We ran GGA-PBEsol on zinc-blende Si0.5Ge0.5 in F-43m (+1% [110] uniaxial strain, lateral dimensions fixed) and found that its theoretical smallest direct gap is 1.482 eV. We ran GW (G0W0 from PBE) on Ca4AsSbO in I4mm (-0.8% biaxial strain in the (100) plane) and found that its theoretical smallest direct gap is 2.419 eV. We ran HSE06 hybrid DFT on strontium carbonate in R3m (+1% uniaxial strain parallel to [1-100]) and found that its theoretical smallest direct gap is 6.479 eV, its energy relative to the unstrained cell is 0.463 meV/atom and its uniaxial stress, positive in tension is 1.110 GPa. We ran HLE17 on Cs3LuBrCl5 in P1 and found that its theoretical smallest direct gap is 6.336 eV.